Calculated properties

| compound | space group | system | method | remark | result |
|---|---|---|---|---|---|
| Li<sub>2</sub>RhIn | F-43m | - | r2SCAN, for the best-conducting or the mean polarisation | - | lowest plasmon resonance energy (max-conductivity or avg. polarization) 5.15 eV |
| YMgAg | P-62m | - | r2SCAN, for the best-conducting or the mean polarisation | - | lowest plasmon resonance energy (max-conductivity or avg. polarization) 11.48 eV |
| LiSrBiTe | P4/nmm | - | r2SCAN+rVV10, for the best-conducting or the mean polarisation | - | lowest plasmon resonance energy (max-conductivity or avg. polarization) 2.27 eV |
| BaNb<sub>2</sub>O<sub>5</sub> | I-4m2 | - | r2SCAN, for the best-conducting or the mean polarisation | - | lowest plasmon resonance energy (max-conductivity or avg. polarization) 2.25 eV |
| InZr<sub>2</sub>NS<sub>2</sub> | R-3m | - | r2SCAN+rVV10, for the best-conducting or the mean polarisation | above a zero of ε1 at 3.21 eV that is too damped to count | lowest plasmon resonance energy (max-conductivity or avg. polarization) 18.32 eV |
| LuAu<sub>3</sub> | Pmmn | - | r2SCAN+rVV10, for the best-conducting or the mean polarisation | - | lowest plasmon resonance energy (max-conductivity or avg. polarization) 12.86 eV |
| titanium(III) oxychloride | Pmmn | - | r2SCAN, for the best-conducting or the mean polarisation | - | lowest plasmon resonance energy (max-conductivity or avg. polarization) 2.35 eV |
| Li<sub>5</sub>Sn<sub>2</sub> | R-3m | - | r2SCAN, for the best-conducting or the mean polarisation | above a zero of ε1 at 1.59 eV that is too damped to count | lowest plasmon resonance energy (max-conductivity or avg. polarization) 12.22 eV |
| YPt<sub>2</sub>Cd | Fm-3m | - | r2SCAN, for the best-conducting or the mean polarisation | above a zero of ε1 at 2.97 eV that is too damped to count | lowest plasmon resonance energy (max-conductivity or avg. polarization) 11.45 eV |
| AuGaAl | F-43m | - | r2SCAN, for the best-conducting or the mean polarisation | - | lowest plasmon resonance energy (max-conductivity or avg. polarization) 15.05 eV |
| KCu<sub>2</sub>S<sub>2</sub> | C2/m | wavelength: 633, thickness: 10 | PBE, for the best-conducting or the mean polarisation | - | lowest plasmon resonance energy (max-conductivity or avg. polarization) 1.61 eV |
| NiAs-type titanium monoantimonide | P6<sub>3</sub>/mmc | - | r2SCAN, for the best-conducting or the mean polarisation | - | lowest plasmon resonance energy (max-conductivity or avg. polarization) 17.43 eV |
| V<sub>3</sub>GeC | Cmcm | - | r2SCAN, for the best-conducting or the mean polarisation | above a zero of ε1 at 0.68 eV that is too damped to count | lowest plasmon resonance energy (max-conductivity or avg. polarization) 20.98 eV |
| HfTe3 | P21/m | - | r2SCAN, for the best-conducting or the mean polarisation | - | lowest plasmon resonance energy (max-conductivity or avg. polarization) 18.07 eV |
| CuAu2Sn3Sb3 | R3m | - | r2SCAN, for the best-conducting or the mean polarisation | - | lowest plasmon resonance energy (max-conductivity or avg. polarization) 14.50 eV |
| Li<sub>4</sub>Bi<sub>2</sub>Te | I4/mmm | - | r2SCAN, for the best-conducting or the mean polarisation | - | lowest plasmon resonance energy (max-conductivity or avg. polarization) 12.98 eV |
| LuPtB | Pnma | wavelength: 633, thickness: 10 | PBE, for the best-conducting or the mean polarisation | - | lowest plasmon resonance energy (max-conductivity or avg. polarization) 15.95 eV |
| YRuAsO | P4/nmm | wavelength: 633, thickness: 10 | r2SCAN, for the best-conducting or the mean polarisation | - | lowest plasmon resonance energy (max-conductivity or avg. polarization) 16.67 eV |
| Pd2GaAl2 | P-3m1 | wavelength: 633, thickness: 10 | PBE, for the best-conducting or the mean polarisation | - | lowest plasmon resonance energy (max-conductivity or avg. polarization) 15.52 eV |
| VMo2SiC | Cmcm | - | r2SCAN, for the best-conducting or the mean polarisation | - | lowest plasmon resonance energy (max-conductivity or avg. polarization) 23.70 eV |
| TiSCl | Pmmn | - | r2SCAN, for the best-conducting or the mean polarisation | - | lowest plasmon resonance energy (max-conductivity or avg. polarization) 1.85 eV |
| TiPt<sub>2</sub>Al<sub>3</sub> | Pn-3m | - | r2SCAN, for the best-conducting or the mean polarisation | above a zero of ε1 at 1.57 eV that is too damped to count | lowest plasmon resonance energy (max-conductivity or avg. polarization) 15.88 eV |
| Mg<sub>2</sub>PdSb | Fm-3m | wavelength: 633, thickness: 10 | PBEsol, for the best-conducting or the mean polarisation | - | lowest plasmon resonance energy (max-conductivity or avg. polarization) 14.14 eV; photon energy at which the interband ε<sub>2</sub> reaches 1 for the best-conducting or the mean polarization 0.38 eV |
| IrPtP | F-43m | wavelength: 800, thickness: 10 | PBEsol, for the best-conducting or the mean polarisation | above a zero of ε1 at 0.71 eV that is too damped to count | lowest plasmon resonance energy (max-conductivity or avg. polarization) 21.70 eV |